{"formula": "bare (010) surface of NiSi (space group Pnma, b < a and b < c)", "case": "surface Ni atom (bonded to 5 Si, and to Al of the adsorbate; 0.1 Å below the adsorbate-free surface's top heavy atom) beside reacted AlEt3 (split into C4H10Al (on Ni) and C2H5 (on Si)), coverage 0.89 per nm²", "xc": "RPBE ΔSCF on r2SCAN+rVV10 geometries", "remark": "its lab check passed, but had no case like this; the thin slab distorts; the surface is metastable, as it has a lower form; its calibration, in a metal, may not carry over; other products may be lower", "Ni 2p3/2 core-electron binding energy (CEBE) from EF on a scale anchored to one measured line [eV]": 853.15}
{"formula": "pristine NiAl (110) facet", "case": "surface Ni atom (bonded to 6 Al and 4 Ni, and to Si of the adsorbate; 0.1 Å below the adsorbate-free surface's top heavy atom) beside reacted SiH3Cl (split into SiH3 (on Ni) and Cl (on Al and Ni)), coverage 1.08 per nm²", "xc": "PBEsol ΔSCF on r2SCAN+rVV10 geometries", "remark": "its lab check passed, but had no case like this; other products may be lower", "Ni 2p3/2 core-electron binding energy (CEBE) from EF on a scale anchored to one measured line [eV]": 853.11, "ΔBE(Ni 2p3/2) vs. the substrate peak [eV]": 0.24}